[PBE+D3(BJ)] ordered W₀.₅Mo₀.₅S₁.₇₅Se₀.₂₅ [Cm, No. 8], (100) biaxial strain, ε = +1.2%: longest distance from S to its first shell of neighbours = 2.420 Å, strain normal to the (100) plane = -0.401 %
[LDA] Ce₂SnS₅ [Pbam, No. 55], (100) biaxial strain, ε = +0.5%: longest distance from S to its first shell of neighbours = 2.767 Å, strain normal to the (100) plane = -0.398 %